Calculated properties

compound	symmetry	case	theory	remark	result
6-atom Ag cluster on H-passivated Si(111) with one H per surface Si atom	-	most favorable lying-down configuration	r2SCAN+rVV10	-	shortest Ag-Ag distance within the cluster 2.69 Å; shortest distance to a surface H atom 1.98 Å; net Bader charge on the cluster 0.10 e; net Hirshfeld spin moment on the cluster 0.0 μB; adhesion energy against the free cluster frozen in this shape (positive if bound) 1.66 eV
ZnO (P63mc) with Sb on 2.78% of the Zn sites (1.2×10²¹ cm⁻³)	-	periodic array of neutral dopants, at the undoped r2SCAN lattice, site symmetry 3m, no spin-orbit coupling	DFT (r2SCAN)	not checked against measurements; another form is close in energy, and other methods may prefer it	band velocity relative to the undoped band's (corrected for the array's band folding, at the Fermi surface) 0.87; spectral weight kept by the unfolded band (at the Fermi surface) 76 %; share of the band on Sb (at the Fermi surface) 6.0 %; share of the band on the replaced atom before doping (at the Fermi surface) 1.2 %
amorphous Al2O3 on amorphous InGaZnO4	-	In atom (bonded to 3 O at 2.11 to 2.31 Å and 1 Al at 2.87 Å; 2.0 Å from the defect's centre; 0.9 Å into the amorphous InGaZnO4 from the interface) at an O vacancy (charge 0; 0.4 Å into the amorphous Al2O3 from the interface) in a stack	r2SCAN ΔSCF on HSE06 geometries	atoms' shifts narrowly missed their lab check; one small model of the interface; includes a wider rearrangement of the stack	core-level In 3d binding-energy shift (relative to the same atom without the defect) -0.86 eV
MoO(C6H6) adsorbed on Mo(110)	-	-	rev-vdW-DF2	-	C-H bond length within the adsorbate 1.16 Å; Mo-O bond length within the adsorbate 2.07 Å
low-density non-crystalline InGaZnO4 (mass density 4.75 g/cm³)	-	O atom (neighbours Zn at 1.85 Å (which has 3 O), Ga at 1.86 Å (4 O), In at 2.19 Å (5 O)), quenched structure 1, no defects, broadening of 1 eV, energy axis shifted so the ZnO peak matches experiment	r2SCAN with half a core hole	not checked against measurements; a learned potential made the glass	peak cross-section of the O K-edge absorption (1st of 5 peaks) 1.20 Mb; peak cross-section of the O K-edge absorption (2nd of 5 peaks) 0.90 Mb; peak cross-section of the O K-edge absorption (3rd of 5 peaks) 0.75 Mb; peak cross-section of the O K-edge absorption (4th of 5 peaks) 0.72 Mb; peak cross-section of the O K-edge absorption (5th of 5 peaks) 0.52 Mb
gas-phase dissociation isoprene⁺ → CH2CHC(CH2)2⁺ (rearranged) + H	-	parent molecule: 2-methyl-1,3-butadiene	ωB97M-V//ωB97X-D3(BJ)	not checked against measurements	dissociation energy at 0 K 3.07 eV
solid In(Me)3	-	molecular crystal in the P42/n structure, primitive cell of 8 formula units	rev-vdW-DF2	the crystal has an imaginary mode	mean In-C bond length 2.199 Å; shortest intermolecular C-H contact 2.68 Å; shortest intermolecular H-H contact 2.33 Å; shortest intermolecular C-C contact 3.59 Å; shortest intermolecular In-C contact 2.99 Å
a 3-atom Rh cluster on α-cristobalite SiO2(101) with 4.9 single silanols per nm²	-	lowest form found, unreacted with the surface	rev-vdW-DF2	the same calculation in r2SCAN+rVV10 missed its lab check; rests on an intact structure that is metastable against reacting with the surface	energy per atom relative to the bulk metal 3.29 eV; binding energy per atom against free atoms (positive if bound) 2.82 eV
reaction 13/2 CoSi(s) + Co(CO)3(NO)(g) → 15/4 Co2Si(s) + 1/4 Si3N4(s) + 2 SiO2(s) + 3 C(s)	-	-	rev-vdW-DF2	this method missed its lab check, putting depositions too far uphill	electronic reaction energy -11.88 eV; reaction free energy with each gas at 1 bar (200 °C) -10.16 eV; reaction free energy with each gas at 1 bar (300 °C) -9.83 eV; reaction free energy with each gas at 1 bar (400 °C) -9.49 eV
gaseous FeCp(CO)2	-	name: dicarbonyl(cyclopentadienyl)iron	B2GP-PLYP-D3(BJ)//ωB97X-D3(BJ)	not checked against measurements; spin-contaminated	vertical ionization energy 7.76 eV
EtOH adsorbed on hydroxylated α-Al2O3(0001), with 15.3 bridging OH per nm²	-	molecularly adsorbed at 0.73 per nm²	HSE06-D3//r2SCAN+rVV10	not checked against measurements	adsorption energy (negative if bound) -0.78 eV
amorphous Ge2As3Se5 (a-Ge2As3Se5)	-	-	HSE06 on r2SCAN+rVV10 cells	a learned potential made the glass	computed gap with tail states 1.78 eV
ferroelectric LiNbO3	R3c	Mo on Li's site	r2SCAN with HSE06 band edges	less sure for a partly filled d or f shell; the host's gap is unsure	transition level above valence band (+2/+1) 3.95 eV; transition level below conduction band (+2/+1) 1.08 eV; transition level above valence band (+1/-1) 4.03 eV; transition level below conduction band (+1/-1) 1.00 eV
gaseous Al(allyl)2	-	name: bis(allyl)aluminium	ωB97X-D3(BJ)	-	Hirshfeld charge on the Al atom 0.30 e; least positive Hirshfeld charge on one allyl ligand -0.18 e; most positive Hirshfeld charge on one allyl ligand -0.12 e; Hirshfeld spin population on the Al atom 0.66; lowest Hirshfeld spin population on one allyl ligand 0.13; highest Hirshfeld spin population on one allyl ligand 0.2
BPSG with an atomic ratio B:P:Si = 3:2:14 (modeled as Si28B6P4O75)	-	reaction P-O + HF → P-F + H-O of one molecule with one P-O bond, at the bond with the lowest-energy activated complex found	r2SCAN+rVV10	barely checked against measurements; the glass is a bond-switching model; probably about 0.2 eV too low, to judge by coupled cluster on molecules; the molecule may have easier ways to react; a higher saddle may lie on the way; the H passes by way of another atom	activation barrier (from the molecule's lowest state beside the bond) 1.01 eV
gas-phase reaction Ta(O)Me3 → Ta(O)Me2 + Me	-	-	PBE0-D3(BJ)	-	Ta-C distance to the leaving ligand in the reactant 2.144 Å; total Wiberg-Mayer bond order to the leaving ligand 0.89; relaxed force constant of the bond that breaks 227 N/m; Bader charge on the leaving ligand in the reactant -0.49 e; electronic dissociation energy to unrelaxed fragments 387 kJ/mol
wurtzite AlN doped with 8.33% Gd on the cation sites	-	no applied stress, one SQS realization with cell contents Al44Gd4N48, uniformly poled (one domain)	DFT (LDA)	not checked against measurements	piezoelectric constant e33 1.77 C/m²; piezoelectric constant e31 -0.70 C/m²; piezoelectric constant e15 -0.39 C/m²; piezoelectric constant e31,f of a clamped film -1.36 C/m²
monoclinic HfO2(001) (aminated, bridging NH2: 3.8 nm⁻², bridging OH: 3.8 nm⁻²)	-	reaction O-H* + SiMe3(NMe2) → O-SiMe3* + HNMe2 (SiMe3(NMe2) = (dimethylamino)trimethylsilane), slab cell with a surface area of 1.06 nm²	optB88-vdW//r2SCAN+rVV10	r2SCAN+rVV10 missed its lab check on barriers; a lower path may exist; the slab has a lower form	activation barrier (from the adsorbed state) 2.06 eV; transition-state energy (relative to the separated reactants) 1.25 eV
interstitial O in amorphous In-Zn oxide (In:Zn = 1:2)	-	at a site where it rests at charge 0 as a peroxide ion, with O bonded to Zn at 2.05 Å, Zn at 2.05 Å, Zn at 2.09 Å, and O bonded to Zn at 2.04 Å, In at 2.19 Å	DFT (r2SCAN)	a learned potential made the glass; not checked against measurements, and a related check on crystals missed; one site in one model	transition level above valence band (0/-2) 0.38 eV
N3≡Ga• dangling bond near the SiO2/GaN polar-face interfaces	-	0.7 Å into the GaN from interface 1, the Ga face, (0001), of GaN against SiO2, total charge 0, reaction: among the atoms of Ga• + HCl, a step that breaks O-H and forms Ga-Cl	HISS	one path at one site in one model; a more direct path may be much lower; an end point may not be fully relaxed; no saddle lies above both ends; not checked against measurements	energy of the transition state relative to the neutral dangling bond alone and HCl in the gas 0.76 eV
ordered Hf0.5Zr0.5O2	Pc	Mg replacing Hf, spin state with total moment 1 μB for defect charge +1 and 0 μB for defect charge 0, metastable form of the defect at charge 0	DFT (r2SCAN)	the same atoms are lower as another defect; from an extrapolated curve; such values missed their lab check	relaxation energy (charge +1, from the geometry of charge 0) 0.89 eV; Huang Rhys factor (charge +1, from the geometry of charge 0) 22
gas-phase dissociation SbH2(vinyl) → SbH(vinyl) + H	-	-	r2SCAN-D4//ωB97X-D3(BJ)	not checked against measurements	bond dissociation energy at 0 K 2.61 eV
W/a-Al2O3/W junction with (110)-oriented electrodes	-	Al atom (bonded to 3 O at 1.81 to 2.02 Å and 1 W at 2.69 Å; 2.6 Å into the amorphous Al2O3 from the electrode's outer plane) in a stack	LAK ΔSCF on r2SCAN geometries	atoms' shifts narrowly missed their lab check; one small model of the interface; the stack has a lower, rebuilt form; the oxide's binding energies are probably too high	core-level Al 2p binding energy (from the Fermi level, calibrated to one measured line) 73.85 eV
pristine Ru(0001)	-	inhibitor layer of methanethiol (bound by MeSH → CH3S* + ½ H2), slab cell with a surface area of 1.57 nm²	optB88-vdW//r2SCAN+rVV10	r2SCAN+rVV10 missed its lab check on layers' densities and losses	saturation coverage (until sites run out or further molecules gain over 1.8 eV less than the first) 6.3 molecules per nm²